Relaxed structures from a DFT study of F on O's site next to Mg on Sc's site in Sc2O3 (Ia-3)

They can include metastable forms and reference structures, such as a clean host or a free molecule. Learned potentials proposed many of the starting structures, and made any amorphous part.

A periodic cell (FMgO95Sc63), relaxed in HSE06:
160
Lattice="0 9.8249 9.8249 -9.8249 -9.8249 0 0 -9.8249 9.8249" pbc="T T T"
O -1.514 -1.16 1.069
O -3.84 -3.384 1.165
O -6.081 -5.981 1.52
Sc -7.362 -7.37 2.454
Sc -4.543 -4.93 2.458
Sc -2.458 -2.454 2.455
Sc -0.352 0.001 2.456
O -8.66 -8.755 3.397
O -6.076 -3.842 3.396
O -3.747 -1.062 3.397
O -5.98 -8.314 3.745
O -3.876 -6.401 3.771
O -8.309 -6.076 3.843
O -3.389 -3.734 3.843
O -1.067 -1.511 3.751
O -1.518 1.169 3.842
Sc -9.822 -7.369 4.558
Sc -4.91 -2.46 4.555
Sc -7.366 -9.476 4.906
Sc -2.457 -5.277 4.89
Sc -7.362 -4.559 4.907
Sc -2.456 -0.351 4.909
Sc -4.9 -7.358 5.254
Sc -0.001 -2.457 5.266
O -8.312 -10.989 5.987
O -3.391 -8.657 5.982
O -6.428 -6.078 5.98
O -1.517 -3.744 5.984
O -3.394 1.166 5.981
O -8.759 -8.308 6.082
O -1.071 -6.433 6.081
O -5.981 -3.395 6.079
O -3.844 -1.516 6.078
O -1.073 3.39 6.079
O -8.66 -13.668 6.43
O -6.078 -8.761 6.426
O -3.746 -5.983 6.445
O -8.66 -3.845 6.432
O -1.17 -1.059 6.44
Sc -7.367 -12.283 7.368
Sc -9.473 -9.827 7.374
Sc -4.558 -9.825 7.368
Sc -7.345 -7.377 7.35
Sc -2.457 -7.363 7.369
Sc -5.262 -4.915 7.365
Sc -0.356 -4.915 7.365
Sc -7.37 -2.454 7.369
Sc -2.456 -2.467 7.357
Sc -4.574 -0.001 7.352
Sc -2.461 2.454 7.37
Sc -0.365 4.927 7.36
O -8.66 -15.807 8.307
O -6.078 -10.893 8.309
O -1.165 -8.755 8.311
O -8.655 -5.98 8.295
O -3.749 -3.84 8.311
O -6.079 -1.072 8.306
O -1.162 1.072 8.378
O -3.854 1.509 8.643
O -8.755 -11.335 8.665
O -3.846 -8.309 8.661
O -5.982 -6.428 8.659
O -1.072 -3.387 8.662
O -8.754 -1.516 8.659
O -1.068 6.43 8.656
O -6.431 -13.571 8.757
O -3.395 -10.989 8.756
O -8.3 -8.651 8.75
O -1.516 -6.073 8.76
O -6.433 -3.749 8.758
O -3.405 -1.168 8.76
O -1.504 3.746 8.75
Sc -9.772 -7.313 9.399
Sc -4.908 -12.284 9.472
Sc 0.001 -7.367 9.472
Sc -4.927 -2.463 9.473
Sc -7.364 -15.095 9.826
Sc -7.361 -10.18 9.828
Sc -2.455 -9.47 9.825
Sc -7.362 -5.259 9.831
Sc -2.455 -4.556 9.823
Sc -7.367 -0.349 9.829
Sc -2.531 0.318 9.803
Sc -2.467 5.252 9.845
Sc -9.822 -12.273 10.181
Sc -4.912 -7.369 10.177
Sc -4.883 2.468 10.196
Sc -0.001 7.366 10.177
O -8.312 -13.569 10.891
O -6.429 -8.658 10.892
O -3.4 -6.073 10.895
O -8.311 -3.756 10.895
O -1.504 -1.111 10.916
O -6.421 1.165 10.897
O -3.399 3.751 10.892
O -8.757 -16.252 10.991
O -5.982 -11.339 10.99
O -1.07 -8.304 10.992
O -8.78 -6.456 10.975
O -3.845 -3.391 10.991
O -5.98 -1.518 10.989
F -1.041 1.561 11.012
O -3.748 -8.752 11.343
O -6.087 -5.979 11.34
O -1.168 -3.825 11.341
O -8.658 -1.071 11.342
O -3.716 1.057 11.319
O -1.168 5.989 11.34
O -8.658 -10.896 11.351
Sc -9.471 -14.735 12.281
Sc -7.359 -12.288 12.281
Sc -5.266 -9.824 12.283
Sc -7.371 -7.371 12.283
Sc -2.456 -7.368 12.279
Sc -9.501 -4.926 12.293
Sc -4.562 -4.913 12.283
Sc -7.372 -2.458 12.282
Sc -2.472 -2.46 12.281
Sc -5.244 0.013 12.272
Sc -0.349 -0.067 12.367
Mg -2.545 2.483 12.361
O -8.663 -8.765 13.21
O -1.167 -5.977 13.219
O -6.079 -3.845 13.221
O -3.742 -1.074 13.224
O -1.171 3.843 13.229
O -8.753 -13.22 13.574
O -5.986 -8.304 13.57
O -3.846 -6.428 13.573
O -8.762 -3.399 13.573
O -1.062 -1.541 13.58
O -1.511 1.141 13.631
O -6.43 -10.988 13.667
O -8.309 -6.084 13.657
O -3.395 -3.748 13.665
O -6.428 -1.168 13.667
Sc -4.917 -2.453 14.387
Sc -0.038 2.454 14.359
Sc -7.373 -9.467 14.738
Sc -2.458 -5.27 14.736
Sc -7.375 -4.564 14.733
Sc -2.46 -0.336 14.734
Sc -9.819 -12.29 15.105
Sc -4.915 -7.366 15.09
O -8.307 -10.992 15.805
O -6.429 -6.079 15.804
O -1.52 -3.75 15.807
O -8.76 -8.31 15.896
O -5.985 -3.397 15.903
O -3.847 -1.515 15.904
O -6.08 -8.756 16.249
O -3.745 -5.987 16.259
O -1.166 -1.069 16.251
Sc -9.473 -9.82 17.191
Sc -7.374 -7.366 17.193
Sc -5.267 -4.914 17.199
Sc -2.46 -2.453 17.198
O -3.748 -3.845 18.133
O -5.979 -6.43 18.486
O -8.307 -8.658 18.58

A periodic cell (FMgO95Sc63, charge -2), relaxed in HSE06:
160
Lattice="0 9.8249 9.8249 -9.8249 -9.8249 0 0 -9.8249 9.8249" pbc="T T T"
O -1.519 -1.168 1.075
O -3.844 -3.376 1.173
O -6.094 -5.98 1.531
Sc -7.369 -7.377 2.451
Sc -4.554 -4.932 2.459
Sc -2.455 -2.458 2.452
Sc -0.358 -0.003 2.455
O -8.67 -8.755 3.399
O -6.084 -3.836 3.394
O -3.751 -1.057 3.395
O -5.999 -8.309 3.74
O -3.87 -6.401 3.732
O -3.398 -3.73 3.843
O -1.07 -1.512 3.751
O -1.523 1.166 3.848
O -8.313 -6.074 3.851
Sc -4.913 -2.455 4.557
Sc 0 2.454 4.557
Sc -7.367 -9.47 4.908
Sc -2.457 -5.272 4.877
Sc -7.367 -4.551 4.92
Sc -2.456 -0.354 4.911
Sc -4.909 -7.345 5.236
Sc -0.002 -2.46 5.267
O -3.492 -8.667 5.941
O -8.312 -10.987 5.982
O -6.442 -6.069 5.984
O -1.522 -3.718 5.976
O -3.38 1.168 5.976
O -8.766 -8.305 6.077
O -1.042 -6.331 6.08
O -5.977 -3.393 6.073
O -3.841 -1.515 6.075
O -1.065 3.383 6.077
O -8.652 -13.661 6.432
O -6.113 -8.759 6.436
O -3.738 -5.989 6.405
O -8.66 -3.835 6.429
O -1.166 -1.06 6.431
Sc -2.349 -7.479 7.244
Sc -7.367 -12.283 7.36
Sc -9.474 -9.822 7.367
Sc -4.581 -9.82 7.368
Sc -7.37 -7.365 7.365
Sc -5.247 -4.921 7.357
Sc -0.349 -4.906 7.376
Sc -2.457 -2.456 7.366
Sc -7.393 -2.423 7.385
Sc -4.545 0.001 7.372
Sc -2.451 2.452 7.371
Sc -0.353 4.904 7.377
O -8.64 -15.79 8.323
O -6.088 -10.893 8.311
O -8.657 -5.979 8.31
O -3.741 -3.844 8.307
O -6.072 -1.061 8.301
O -1.166 1.068 8.296
O -1.17 -8.772 8.396
O -3.848 -8.338 8.647
O -3.842 1.523 8.647
O -8.761 -11.344 8.658
O -5.981 -6.43 8.653
O -1.075 -3.387 8.662
O -8.731 -1.566 8.685
O -1.071 6.392 8.676
O -6.439 -13.564 8.758
O -3.412 -11.01 8.772
O -8.309 -8.662 8.754
O -1.491 -6.082 8.754
O -6.422 -3.747 8.753
O -3.394 -1.165 8.76
O -1.515 3.734 8.758
Sc -4.913 -12.286 9.481
Sc 0 -7.368 9.481
Sc -4.916 -2.453 9.474
Sc -0.012 2.444 9.483
Sc -7.363 -15.089 9.83
Sc -7.365 -10.176 9.813
Sc -2.466 -9.478 9.825
Sc -7.371 -5.258 9.828
Sc -2.45 -4.576 9.815
Sc -7.404 -0.351 9.794
Sc -2.467 0.373 9.848
Sc -2.461 5.251 9.848
Sc -4.908 -7.375 10.159
Sc -9.813 -2.462 10.171
Sc -0.007 -2.473 10.171
Sc -4.9 2.455 10.194
O -8.306 -13.569 10.898
O -6.435 -8.661 10.889
O -3.396 -6.082 10.89
O -8.309 -3.757 10.907
O -1.514 -1.184 10.885
O -6.454 1.17 10.888
O -3.434 3.772 10.859
O -8.761 -16.248 11
O -5.99 -11.341 10.991
O -1.07 -8.301 11.018
O -8.758 -6.432 10.989
O -3.84 -3.397 10.992
O -5.992 -1.518 10.982
O -1.048 1.487 10.97
O -8.66 -10.897 11.328
O -3.755 -8.75 11.348
O -6.077 -5.983 11.336
O -1.163 -3.848 11.344
O -3.764 1.068 11.304
O -8.667 -1.068 11.352
O -1.174 5.972 11.365
Sc -0.33 -0.021 12.206
Mg -2.498 2.542 12.174
Sc -9.473 -14.738 12.284
Sc -7.365 -12.285 12.288
Sc -5.275 -9.817 12.278
Sc -2.459 -7.372 12.279
Sc -7.399 -7.349 12.297
Sc -9.498 -4.961 12.323
Sc -4.56 -4.907 12.277
Sc -7.37 -2.457 12.279
Sc -2.47 -2.427 12.306
Sc -5.243 0.008 12.27
O -8.729 -8.759 13.224
O -1.167 -5.985 13.219
O -6.065 -3.832 13.22
O -3.754 -1.081 13.198
O -1.171 3.784 13.235
F -1.736 1.183 13.449
O -8.76 -13.217 13.57
O -5.995 -8.303 13.568
O -3.848 -6.43 13.568
O -8.76 -3.396 13.58
O -1.052 -1.449 13.592
O -6.431 -10.985 13.66
O -8.264 -6.064 13.66
O -3.384 -3.749 13.67
O -6.432 -1.163 13.673
Sc -4.886 -2.424 14.381
Sc -0.097 2.35 14.49
Sc -7.366 -9.446 14.738
Sc -2.453 -5.275 14.738
Sc -7.363 -4.565 14.729
Sc -2.322 -0.3 14.903
Sc -9.823 -12.283 15.108
Sc -4.908 -7.364 15.094
O -8.319 -10.957 15.787
O -6.393 -6.062 15.813
O -1.519 -3.788 15.804
O -8.589 -8.178 15.875
O -5.97 -3.377 15.908
O -3.818 -1.515 15.923
O -6.034 -8.757 16.254
O -3.737 -5.981 16.254
O -1.153 -1.232 16.362
Sc -9.588 -9.674 16.999
Sc -7.328 -7.366 17.224
Sc -5.263 -4.907 17.196
Sc -2.472 -2.501 17.214
O -3.76 -3.871 18.161
O -5.954 -6.403 18.501
O -8.317 -8.646 18.556

A periodic cell (FMgO95Sc63), relaxed in DD-r2SCAN (23.5% exact exchange):
160
Lattice="0 9.7988 9.7988 -9.7988 -9.7988 0 0 -9.7988 9.7988" pbc="T T T"
O -1.51 -1.158 1.066
O -3.83 -3.376 1.163
O -6.065 -5.964 1.517
Sc -7.342 -7.35 2.448
Sc -2.451 -2.448 2.449
Sc -0.35 0.001 2.45
Sc -4.532 -4.918 2.452
O -8.636 -8.733 3.388
O -6.06 -3.833 3.386
O -3.737 -1.059 3.388
O -5.964 -8.292 3.735
O -1.064 -1.507 3.741
O -3.864 -6.387 3.76
O -8.287 -6.061 3.834
O -3.38 -3.725 3.834
O -1.514 1.166 3.834
Sc -9.796 -7.349 4.548
Sc -4.897 -2.453 4.545
Sc -7.346 -9.453 4.894
Sc -2.45 -5.262 4.876
Sc -7.343 -4.549 4.894
Sc -2.45 -0.349 4.897
Sc -4.887 -7.34 5.238
Sc -0.001 -2.451 5.25
O -8.29 -10.96 5.971
O -3.382 -8.634 5.966
O -6.412 -6.062 5.964
O -1.514 -3.734 5.967
O -3.384 1.163 5.966
O -8.737 -8.286 6.067
O -1.068 -6.417 6.065
O -5.964 -3.386 6.064
O -3.835 -1.513 6.063
O -1.069 3.38 6.065
O -8.637 -13.633 6.414
O -6.062 -8.739 6.41
O -3.736 -5.966 6.428
O -8.636 -3.837 6.415
O -1.168 -1.056 6.424
Sc -7.347 -12.251 7.349
Sc -4.548 -9.799 7.349
Sc -7.326 -7.357 7.332
Sc -2.451 -7.344 7.35
Sc -5.246 -4.902 7.346
Sc -0.353 -4.902 7.345
Sc -2.451 -2.46 7.339
Sc -7.351 -2.448 7.35
Sc -4.564 -0.002 7.335
Sc -0.361 4.913 7.341
Sc -9.45 -9.802 7.356
Sc -2.455 2.447 7.352
O -8.636 -15.764 8.285
O -6.062 -10.864 8.287
O -1.163 -8.732 8.289
O -8.632 -5.964 8.274
O -3.739 -3.831 8.289
O -6.064 -1.069 8.284
O -1.159 1.067 8.358
O -8.732 -11.305 8.641
O -3.836 -8.286 8.638
O -5.966 -6.412 8.636
O -1.068 -3.378 8.639
O -8.732 -1.512 8.636
O -3.844 1.506 8.621
O -1.064 6.412 8.633
O -6.414 -13.535 8.735
O -3.385 -10.961 8.733
O -8.279 -8.628 8.73
O -1.512 -6.058 8.738
O -6.417 -3.74 8.736
O -3.396 -1.166 8.738
O -1.501 3.734 8.729
Sc -4.895 -12.252 9.45
Sc -9.749 -7.296 9.38
Sc 0.001 -7.348 9.449
Sc -4.913 -2.457 9.45
Sc -7.344 -15.053 9.8
Sc -7.342 -10.151 9.802
Sc -2.449 -9.447 9.799
Sc -7.344 -5.244 9.805
Sc -2.449 -4.546 9.798
Sc -7.347 -0.346 9.803
Sc -2.523 0.318 9.781
Sc -2.459 5.235 9.82
Sc -4.899 -7.35 10.148
Sc -0.001 7.347 10.149
Sc -9.796 -12.24 10.152
Sc -4.869 2.462 10.169
O -8.29 -13.532 10.862
O -6.413 -8.635 10.863
O -8.759 -6.441 10.949
O -3.39 -6.058 10.866
O -8.289 -3.747 10.866
O -1.501 -1.108 10.885
O -6.404 1.163 10.868
O -3.386 3.738 10.866
O -8.734 -16.21 10.963
O -5.965 -11.309 10.961
O -1.066 -8.281 10.963
O -3.835 -3.382 10.963
O -5.963 -1.514 10.962
F -1.043 1.556 10.983
O -8.635 -10.865 11.321
O -3.737 -8.73 11.313
O -6.071 -5.963 11.311
O -1.165 -3.816 11.312
O -8.635 -1.067 11.313
O -3.704 1.056 11.294
O -1.165 5.973 11.311
Sc -9.448 -14.696 12.248
Sc -7.34 -12.255 12.249
Sc -2.449 -7.349 12.247
Sc -7.352 -2.452 12.25
Sc -2.464 -2.453 12.249
Sc -5.228 0.014 12.241
Sc -5.25 -9.798 12.251
Sc -7.352 -7.351 12.251
Sc -9.478 -4.914 12.26
Sc -4.553 -4.9 12.251
Sc -0.348 -0.062 12.33
Mg -2.537 2.477 12.327
O -8.64 -8.741 13.174
O -1.164 -5.96 13.185
O -6.064 -3.836 13.186
O -3.733 -1.071 13.188
O -1.17 3.83 13.19
O -8.73 -13.184 13.538
O -5.97 -8.282 13.535
O -3.837 -6.412 13.537
O -8.74 -3.39 13.537
O -1.059 -1.536 13.543
O -6.414 -10.96 13.632
O -8.287 -6.068 13.622
O -3.386 -3.738 13.63
O -6.411 -1.165 13.632
O -1.51 1.14 13.591
Sc -0.039 2.447 14.322
Sc -4.904 -2.447 14.351
Sc -7.354 -9.445 14.699
Sc -2.452 -5.254 14.698
Sc -7.355 -4.554 14.695
Sc -2.453 -0.333 14.694
Sc -4.902 -7.347 15.049
Sc -9.794 -12.257 15.062
O -8.285 -10.964 15.762
O -6.412 -6.063 15.762
O -1.516 -3.74 15.764
O -8.738 -8.287 15.854
O -5.968 -3.388 15.862
O -3.837 -1.511 15.862
O -6.065 -8.734 16.207
O -3.735 -5.971 16.217
O -1.163 -1.065 16.207
Sc -9.45 -9.794 17.146
Sc -7.354 -7.347 17.147
Sc -5.251 -4.902 17.154
Sc -2.453 -2.447 17.152
O -3.737 -3.836 18.085
O -5.962 -6.414 18.437
O -8.285 -8.635 18.532

A periodic cell (FMgO95Sc63, charge -2), relaxed in DD-r2SCAN (23.5% exact exchange):
160
Lattice="0 9.7988 9.7988 -9.7988 -9.7988 0 0 -9.7988 9.7988" pbc="T T T"
O -1.517 -1.167 1.071
O -3.837 -3.369 1.171
O -6.079 -5.965 1.528
Sc -7.352 -7.358 2.445
Sc -2.45 -2.453 2.446
Sc -0.357 -0.004 2.448
Sc -4.544 -4.921 2.453
O -8.649 -8.734 3.389
O -6.07 -3.828 3.385
O -3.743 -1.055 3.385
O -5.985 -8.287 3.73
O -3.859 -6.39 3.722
O -1.069 -1.51 3.74
O -8.292 -6.06 3.841
O -3.391 -3.722 3.833
O -1.522 1.163 3.838
Sc -4.902 -2.45 4.547
Sc -0.003 2.446 4.547
Sc -7.35 -9.448 4.895
Sc -2.451 -5.259 4.863
Sc -7.35 -4.543 4.906
Sc -2.451 -0.352 4.898
Sc -4.899 -7.328 5.22
Sc -0.004 -2.454 5.25
O -3.486 -8.645 5.924
O -8.292 -10.959 5.965
O -6.427 -6.054 5.968
O -1.521 -3.709 5.959
O -3.373 1.164 5.959
O -8.746 -8.284 6.061
O -1.04 -6.315 6.063
O -5.964 -3.383 6.058
O -3.834 -1.513 6.06
O -1.064 3.372 6.061
O -8.631 -13.626 6.415
O -6.099 -8.737 6.419
O -3.729 -5.974 6.39
O -8.639 -3.828 6.412
O -1.166 -1.058 6.414
Sc -2.347 -7.458 7.227
Sc -7.349 -12.251 7.34
Sc -9.453 -9.797 7.347
Sc -4.572 -9.795 7.346
Sc -7.353 -7.347 7.346
Sc -5.233 -4.909 7.338
Sc -2.453 -2.451 7.346
Sc -0.348 -4.894 7.356
Sc -7.376 -2.418 7.363
Sc -4.537 0 7.353
Sc -2.448 2.445 7.352
Sc -0.353 4.89 7.356
O -8.619 -15.749 8.3
O -6.074 -10.865 8.289
O -8.636 -5.964 8.287
O -3.734 -3.835 8.285
O -6.059 -1.059 8.279
O -1.166 1.063 8.274
O -1.168 -8.751 8.374
O -8.74 -11.315 8.634
O -3.838 -8.313 8.623
O -5.967 -6.414 8.63
O -1.074 -3.379 8.639
O -3.835 1.519 8.625
O -6.424 -13.528 8.735
O -3.405 -10.981 8.749
O -8.289 -8.64 8.732
O -1.492 -6.068 8.729
O -6.409 -3.737 8.73
O -8.716 -1.554 8.656
O -3.386 -1.163 8.737
O -1.514 3.723 8.734
O -1.07 6.374 8.653
Sc -4.902 -12.254 9.458
Sc -0.003 -7.351 9.457
Sc -4.905 -2.447 9.451
Sc -0.014 2.438 9.46
Sc -7.345 -15.048 9.804
Sc -7.348 -10.148 9.788
Sc -2.461 -9.456 9.799
Sc -7.354 -5.243 9.803
Sc -2.446 -4.566 9.789
Sc -7.385 -0.348 9.768
Sc -2.463 0.37 9.822
Sc -2.456 5.233 9.822
Sc -4.897 -7.355 10.13
Sc -9.79 -2.456 10.141
Sc -0.008 -2.466 10.142
Sc -4.889 2.448 10.166
O -3.424 3.759 10.833
O -8.286 -13.533 10.868
O -6.421 -8.639 10.86
O -3.389 -6.066 10.861
O -8.29 -3.747 10.876
O -1.513 -1.181 10.854
O -6.437 1.166 10.859
O -1.05 1.487 10.942
O -8.741 -16.206 10.97
O -5.975 -11.312 10.962
O -1.068 -8.28 10.989
O -8.737 -6.416 10.959
O -3.832 -3.387 10.963
O -5.976 -1.514 10.954
O -8.639 -10.868 11.298
O -3.747 -8.728 11.317
O -6.063 -5.967 11.307
O -1.163 -3.838 11.315
O -8.645 -1.065 11.321
O -3.754 1.066 11.279
O -1.173 5.955 11.335
Mg -2.493 2.531 12.143
Sc -5.261 -9.792 12.246
Sc -2.455 -7.353 12.246
Sc -4.553 -4.894 12.245
Sc -7.353 -2.452 12.247
Sc -5.228 0.008 12.24
Sc -0.333 -0.018 12.173
Sc -9.452 -14.7 12.251
Sc -7.348 -12.252 12.255
Sc -7.382 -7.333 12.265
Sc -9.478 -4.95 12.289
Sc -2.463 -2.422 12.274
O -8.707 -8.739 13.188
O -1.166 -5.969 13.183
O -6.052 -3.824 13.185
O -3.741 -1.074 13.168
O -1.172 3.768 13.196
F -1.732 1.176 13.405
O -8.74 -13.183 13.533
O -5.98 -8.282 13.531
O -3.841 -6.414 13.531
O -8.74 -3.389 13.543
O -6.416 -10.957 13.625
O -8.248 -6.052 13.626
O -3.377 -3.739 13.634
O -1.048 -1.447 13.554
O -6.417 -1.161 13.637
Sc -4.875 -2.418 14.347
Sc -0.103 2.338 14.453
Sc -7.348 -9.424 14.699
Sc -2.449 -5.26 14.698
Sc -7.347 -4.557 14.69
Sc -2.316 -0.295 14.86
Sc -4.897 -7.346 15.051
Sc -0.001 -2.454 15.066
O -8.298 -10.931 15.743
O -8.568 -8.159 15.834
O -6.379 -6.047 15.771
O -1.518 -3.78 15.762
O -5.955 -3.369 15.865
O -3.811 -1.514 15.882
O -6.02 -8.735 16.211
O -3.729 -5.965 16.211
O -1.152 -1.232 16.319
Sc -9.564 -9.653 16.957
Sc -7.31 -7.347 17.177
Sc -5.249 -4.895 17.15
Sc -2.468 -2.495 17.168
O -3.752 -3.862 18.114
O -8.296 -8.622 18.508
O -5.939 -6.386 18.452

A periodic cell (FMgO95Sc63), relaxed in r2SCAN:
160
Lattice="0 9.8338 9.8338 -9.8338 -9.8338 0 0 -9.8338 9.8338" pbc="T T T"
O -1.516 -1.164 1.067
O -3.846 -3.388 1.168
O -6.088 -5.983 1.523
Sc -7.368 -7.376 2.457
Sc -4.547 -4.936 2.461
Sc -2.46 -2.457 2.457
Sc -0.352 0.001 2.458
O -8.666 -8.766 3.399
O -6.083 -3.849 3.398
O -3.749 -1.061 3.399
O -5.983 -8.321 3.746
O -3.878 -6.411 3.771
O -8.316 -6.084 3.849
O -3.391 -3.737 3.85
O -1.066 -1.514 3.752
O -1.52 1.172 3.85
Sc -9.831 -7.376 4.563
Sc -4.915 -2.462 4.56
Sc -7.372 -9.485 4.911
Sc -2.458 -5.282 4.894
Sc -7.369 -4.564 4.912
Sc -2.459 -0.352 4.914
Sc -4.904 -7.365 5.257
Sc -0.001 -2.459 5.271
O -8.319 -11.001 5.99
O -3.393 -8.662 5.984
O -6.435 -6.086 5.982
O -1.52 -3.746 5.986
O -3.396 1.169 5.984
O -8.771 -8.315 6.09
O -1.069 -6.44 6.088
O -5.983 -3.397 6.087
O -3.851 -1.519 6.086
O -1.071 3.392 6.087
O -8.666 -13.684 6.437
O -6.085 -8.772 6.433
O -8.666 -3.853 6.439
O -1.174 -1.057 6.447
O -3.747 -5.985 6.451
Sc -7.374 -12.294 7.375
Sc -9.483 -9.836 7.382
Sc -4.563 -9.834 7.375
Sc -7.351 -7.384 7.358
Sc -2.46 -7.37 7.376
Sc -5.267 -4.92 7.372
Sc -0.355 -4.919 7.372
Sc -7.377 -2.457 7.376
Sc -2.459 -2.47 7.365
Sc -4.579 -0.002 7.36
Sc -2.463 2.456 7.378
Sc -0.365 4.931 7.368
O -8.666 -15.818 8.314
O -6.085 -10.9 8.316
O -1.169 -8.766 8.318
O -8.662 -5.984 8.303
O -3.751 -3.847 8.318
O -6.088 -1.071 8.314
O -1.164 1.069 8.387
O -3.861 1.512 8.649
O -8.765 -11.347 8.67
O -3.852 -8.315 8.667
O -5.985 -6.436 8.665
O -1.07 -3.389 8.668
O -8.766 -1.518 8.665
O -1.066 6.436 8.662
O -6.437 -13.581 8.768
O -3.397 -11.002 8.767
O -8.306 -8.657 8.763
O -1.518 -6.081 8.771
O -6.44 -3.752 8.769
O -3.408 -1.171 8.772
O -1.507 3.747 8.762
Sc -9.782 -7.321 9.412
Sc -4.913 -12.296 9.482
Sc 0.001 -7.374 9.482
Sc -4.931 -2.465 9.483
Sc -7.371 -15.108 9.835
Sc -7.368 -10.188 9.837
Sc -2.457 -9.48 9.834
Sc -7.37 -5.264 9.841
Sc -2.458 -4.561 9.832
Sc -7.374 -0.349 9.839
Sc -2.533 0.319 9.814
Sc -2.47 5.255 9.855
Sc -9.831 -12.283 10.19
Sc -4.916 -7.376 10.186
Sc -4.888 2.47 10.205
Sc -0.001 7.372 10.186
O -8.319 -13.579 10.898
O -6.436 -8.664 10.9
O -3.402 -6.081 10.902
O -8.318 -3.758 10.903
O -1.506 -1.114 10.923
O -6.428 1.169 10.904
O -3.398 3.75 10.903
O -8.767 -16.268 11.004
O -5.984 -11.35 11.002
O -1.068 -8.31 11.004
O -8.792 -6.465 10.99
O -3.851 -3.393 11.004
O -5.983 -1.52 11.002
F -1.051 1.569 11.028
O -3.717 1.058 11.334
O -8.664 -10.902 11.362
O -3.749 -8.763 11.355
O -6.095 -5.982 11.353
O -1.171 -3.832 11.353
O -8.664 -1.069 11.354
O -1.171 5.991 11.352
Sc -9.48 -14.748 12.292
Sc -7.366 -12.299 12.293
Sc -5.271 -9.833 12.294
Sc -7.378 -7.378 12.296
Sc -2.458 -7.375 12.291
Sc -9.51 -4.932 12.305
Sc -4.567 -4.918 12.295
Sc -7.378 -2.461 12.294
Sc -2.474 -2.462 12.293
Sc -5.248 0.014 12.283
Sc -0.351 -0.064 12.375
Mg -2.542 2.483 12.366
O -8.669 -8.775 13.221
O -1.17 -5.98 13.231
O -6.087 -3.852 13.233
O -3.744 -1.072 13.235
O -1.176 3.845 13.237
O -8.764 -13.231 13.585
O -5.989 -8.311 13.582
O -3.853 -6.435 13.583
O -8.773 -3.402 13.584
O -1.059 -1.542 13.59
O -1.516 1.146 13.642
O -6.437 -11.001 13.683
O -8.316 -6.092 13.674
O -3.397 -3.749 13.681
O -6.435 -1.171 13.683
Sc -4.921 -2.456 14.401
Sc -0.038 2.455 14.372
Sc -7.381 -4.569 14.748
Sc -2.461 -0.335 14.747
Sc -7.38 -9.477 14.752
Sc -2.46 -5.274 14.751
Sc -9.828 -12.302 15.119
Sc -4.919 -7.373 15.104
O -8.314 -11.005 15.817
O -6.436 -6.087 15.816
O -1.522 -3.752 15.819
O -8.772 -8.316 15.913
O -5.987 -3.399 15.92
O -3.853 -1.517 15.921
O -6.089 -8.768 16.265
O -3.747 -5.99 16.276
O -1.169 -1.066 16.266
Sc -9.483 -9.829 17.208
Sc -7.381 -7.373 17.209
Sc -5.272 -4.919 17.215
Sc -2.462 -2.456 17.214
O -3.749 -3.852 18.149
O -5.982 -6.437 18.501
O -8.314 -8.664 18.601
